First-principles data

HSE06 run on Nb2Pt9Au (P4/mmm), neutral Vac_Pt center (site 1 of 4), 24-atom simulation cell finished: electronic density of states near the Fermi level (within about 0.4 eV) = 0.359 states/eV per atom
r2SCAN run on IrPd3Ni4Si8 (Cm), neutral Vac_Ni center (site 2 of 3), 32-atom simulation cell finished: electronic density of states near the Fermi level (within about 0.4 eV) = 0.294 states/eV per atom
rev-vdW-DF2 run on CrMnAs (P4/nmm), Fe_Mn center, 1 in every 8 substituted finished: electronic density of states near the Fermi level (within about 0.4 eV) = 0.975 states/eV per atom, cell spin magnetic moment = 0.034 Bohr magnetons, largest on-site spin moment = 2.604 Bohr magnetons
LDA run on Ti2ZnN MAX phase, Hf_Ti center, 1 in every 16 substituted finished: electronic density of states near the Fermi level (within about 0.4 eV) = 0.555 states/eV per atom